Simulation summary

[PBE] Al4SeS3 (space group Pm) (remark: doubtful: it includes the strain energy of another functional's geometry): formation energy from the elements = -0.78 eV/atom